Simulation summary

Formula & Space group & Case & Method & Remark & Result \\
\hline
HfO2 & Pca21, No. 29 & Ta_Hf-Si_Hf & HSE06 & - & pair binding energy (positive = bound) for (Si_Hf-Ta_Hf)²⁺ from Si_Hf¹⁺ + Ta_Hf¹⁺ 0.20 eV; pair binding energy (positive = bound) for (Si_Hf-Ta_Hf)¹⁺ from Si_Hf⁰ + Ta_Hf¹⁺ 0.35 eV; pair binding energy (positive = bound) for (Si_Hf-Ta_Hf)¹⁻ from Si_Hf¹⁻ + Ta_Hf⁰ 0.33 eV; pair binding energy (positive = bound) for (Si_Hf-Ta_Hf)²⁻ from Si_Hf²⁻ + Ta_Hf⁰ 0.24 eV \\
GaP & - & Ge_i diffusion, doubly positive & r2SCAN & - & energy barrier for three-dimensional migration 1.28 eV \\
(001) LaNb3O9 surface & P21/m, No. 11 & 2 O termination above La & r2SCAN & - & filled surface-state level above Ev 0.36 eV; directionally averaged tensile surface stress -1.2 N/m \\
AsRuV & F-43m, No. 216 & N_As & r²SCAN with HSE06 band edges & further charges may be stable & transition level ε(0/2+) measured from the VBM 0.22 eV; transition level ε(0/2+) measured down from the CBM 0.95 eV \\